LAK on r2SCAN geometries predicts that an O atom (bonded to 1 In and 3 Zn at 1.98 to 2.24 Å) in amorphous In-Zn oxide (In:Zn = 1:1) (defect-free, quenched sample 7) (remark: such values missed their lab check; a learned potential made the glass; the sign means little, as η is near 1) has a ¹⁷O quadrupolar coupling constant C_Q of 2.52 MHz.